Crystal, Space group, Theory, Result
Ca3SbP, P21/c, r2SCAN+rVV10, main component V_zz of the EFG tensor at Sb -3.50 ×10²¹ V/m²; Sb-site field-gradient asymmetry parameter 0.56; Sb NQCC (absolute value) 45.9 MHz; highest-frequency Sb NQR line 13.1 MHz; main component V_zz of the EFG tensor at P -2.00 ×10²¹ V/m²; P-site field-gradient asymmetry parameter 0.42
SiAs4Se8, F-43m, r2SCAN+rVV10, main component V_zz of the EFG tensor at Si 0.00 ×10²¹ V/m²; main component V_zz of the EFG tensor at As -5.02 ×10²¹ V/m²; As-site field-gradient asymmetry parameter 0.00; As NQCC (absolute value) 37.8 MHz; highest-frequency As NQR line 18.9 MHz
NbGaSr4O8, P21/c, r2SCAN, main component V_zz of the EFG tensor at Ga 5.46 ×10²¹ V/m²; Ga-site field-gradient asymmetry parameter 0.85; Ga NQCC (absolute value) 22.6 MHz; highest-frequency Ga NQR line 12.6 MHz; main component V_zz of the EFG tensor at Nb 2.50 ×10²¹ V/m²; Nb-site field-gradient asymmetry parameter 0.66
AlCoLa, P21/c, r2SCAN, main component V_zz of the EFG tensor at La 20.4 ×10²¹ V/m²; La-site field-gradient asymmetry parameter 0.23; La NQCC (absolute value) 102 MHz; highest-frequency La NQR line 21.7 MHz; main component V_zz of the EFG tensor at Co 11.0 ×10²¹ V/m²; Co-site field-gradient asymmetry parameter 0.20
RuSeS, P213, r2SCAN, main component V_zz of the EFG tensor at S 13.3 ×10²¹ V/m²; S-site field-gradient asymmetry parameter 0.00; S NQCC (absolute value) 22.3 MHz; highest-frequency S NQR line 11.1 MHz
Pd4Mg3Sr2, Cmce, r2SCAN, main component V_zz of the EFG tensor at Sr 1.52 ×10²¹ V/m²; Sr-site field-gradient asymmetry parameter 0.26; Sr NQCC (absolute value) 11.2 MHz; highest-frequency Sr NQR line 1.86 MHz
C4H16CoN11O3, C2/c, r2SCAN+rVV10, main component V_zz of the EFG tensor at Co 1.68 ×10²¹ V/m²; Co-site field-gradient asymmetry parameter 0.58; Co NQCC (absolute value) 17.0 MHz; highest-frequency Co NQR line 3.52 MHz
SrSiAs2O8, C2/m, r2SCAN, main component V_zz of the EFG tensor at Sr -8.30 ×10²¹ V/m²; Sr-site field-gradient asymmetry parameter 0.26; Sr NQCC (absolute value) 61.2 MHz; highest-frequency Sr NQR line 10.1 MHz; main component V_zz of the EFG tensor at Si -1.87 ×10²¹ V/m²; Si-site field-gradient asymmetry parameter 0.20
SnCo2Hf2, P4/mbm, r2SCAN, main component V_zz of the EFG tensor at Hf 25.7 ×10²¹ V/m²; Hf-site field-gradient asymmetry parameter 0.50; Hf NQCC (absolute value) 2090 MHz; highest-frequency Hf NQR line 436 MHz; main component V_zz of the EFG tensor at Co -4.34 ×10²¹ V/m²; Co-site field-gradient asymmetry parameter 0.80
Cu3SnS4, P-43m, r2SCAN, main component V_zz of the EFG tensor at Cu 0.84 ×10²¹ V/m²; Cu-site field-gradient asymmetry parameter 0.00; Cu NQCC (absolute value) 4.45 MHz; highest-frequency Cu NQR line 2.22 MHz; main component V_zz of the EFG tensor at Sn 0.00 ×10²¹ V/m²; main component V_zz of the EFG tensor at S 10.8 ×10²¹ V/m²
Li4Ca3Cr2N6, C2/m, r2SCAN, main component V_zz of the EFG tensor at Li 0.19 ×10²¹ V/m²; Li-site field-gradient asymmetry parameter 0.67; Li NQCC (absolute value) 0.179 MHz; highest-frequency Li NQR line 0.096 MHz; main component V_zz of the EFG tensor at Cr -2.78 ×10²¹ V/m²; Cr-site field-gradient asymmetry parameter 0.51
SnBiCsTe3, P21/m, r2SCAN+rVV10, main component V_zz of the EFG tensor at Cs -5.09 ×10²¹ V/m²; Cs-site field-gradient asymmetry parameter 0.72; Cs NQCC (absolute value) 0.422 MHz; highest-frequency Cs NQR line 0.085 MHz; main component V_zz of the EFG tensor at Bi 2.71 ×10²¹ V/m²; Bi-site field-gradient asymmetry parameter 0.25
PdP3, Im-3, r2SCAN, main component V_zz of the EFG tensor at P 4.43 ×10²¹ V/m²; P-site field-gradient asymmetry parameter 0.54
Y2SiSe, I41/amd, r2SCAN, main component V_zz of the EFG tensor at Y -5.49 ×10²¹ V/m²; Y-site field-gradient asymmetry parameter 0.84; main component V_zz of the EFG tensor at Si -0.66 ×10²¹ V/m²; Si-site field-gradient asymmetry parameter 0.00; main component V_zz of the EFG tensor at Se 2.69 ×10²¹ V/m²; Se-site field-gradient asymmetry parameter 0.00
Fe2LaP2, I4/mmm, r2SCAN, main component V_zz of the EFG tensor at P -0.72 ×10²¹ V/m²; P-site field-gradient asymmetry parameter 0.00
MnLiP2S6, C2, r2SCAN+rVV10, main component V_zz of the EFG tensor at Li -0.041 ×10²¹ V/m²; Li-site field-gradient asymmetry parameter 0.36; Li NQCC (absolute value) 0.040 MHz; highest-frequency Li NQR line 0.020 MHz; main component V_zz of the EFG tensor at Mn 3.38 ×10²¹ V/m²; Mn-site field-gradient asymmetry parameter 0.21
PdZrGe, Pnma, r2SCAN, main component V_zz of the EFG tensor at Zr -3.07 ×10²¹ V/m²; Zr-site field-gradient asymmetry parameter 0.03; Zr NQCC (absolute value) 13.0 MHz; highest-frequency Zr NQR line 3.91 MHz; main component V_zz of the EFG tensor at Pd -1.40 ×10²¹ V/m²; Pd-site field-gradient asymmetry parameter 0.79
Ga3PdBa, Cmcm, r2SCAN, main component V_zz of the EFG tensor at Ba 2.59 ×10²¹ V/m²; Ba-site field-gradient asymmetry parameter 0.14; Ba NQCC (absolute value) 14.8 MHz; highest-frequency Ba NQR line 7.41 MHz; main component V_zz of the EFG tensor at Pd 5.16 ×10²¹ V/m²; Pd-site field-gradient asymmetry parameter 0.33
PdRuNb6, Pm-3, r2SCAN, main component V_zz of the EFG tensor at Nb 10.6 ×10²¹ V/m²; Nb-site field-gradient asymmetry parameter 0.43; Nb NQCC (absolute value) 82.4 MHz; highest-frequency Nb NQR line 13.5 MHz; main component V_zz of the EFG tensor at Ru 0.00 ×10²¹ V/m²; main component V_zz of the EFG tensor at Pd 0.00 ×10²¹ V/m²
La3Cu2Sn7, Cmmm, r2SCAN, main component V_zz of the EFG tensor at Cu 0.44 ×10²¹ V/m²; Cu-site field-gradient asymmetry parameter 0.16; Cu NQCC (absolute value) 2.33 MHz; highest-frequency Cu NQR line 1.17 MHz
Th2RhB10, Pbam, r2SCAN, main component V_zz of the EFG tensor at Th 7.42 ×10²¹ V/m²; Th-site field-gradient asymmetry parameter 0.22; Th NQCC (absolute value) 558 MHz; highest-frequency Th NQR line 166 MHz; main component V_zz of the EFG tensor at Rh 1.58 ×10²¹ V/m²; Rh-site field-gradient asymmetry parameter 0.98
HfCuKSe2S, Cmcm, r2SCAN, main component V_zz of the EFG tensor at K 1.13 ×10²¹ V/m²; K-site field-gradient asymmetry parameter 0.31; K NQCC (absolute value) 1.65 MHz; highest-frequency K NQR line 0.837 MHz; main component V_zz of the EFG tensor at Cu 1.85 ×10²¹ V/m²; Cu-site field-gradient asymmetry parameter 0.53
RbVO5P, P212121, r2SCAN+U, main component V_zz of the EFG tensor at Rb -3.71 ×10²¹ V/m²; Rb-site field-gradient asymmetry parameter 0.24; Rb NQCC (absolute value) 12.0 MHz; highest-frequency Rb NQR line 6.04 MHz; main component V_zz of the EFG tensor at V 6.60 ×10²¹ V/m²; V-site field-gradient asymmetry parameter 0.17
In2AuAg5, Pbam, r2SCAN, main component V_zz of the EFG tensor at In -1.35 ×10²¹ V/m²; In-site field-gradient asymmetry parameter 0.43; In NQCC (absolute value) 25.2 MHz; highest-frequency In NQR line 4.13 MHz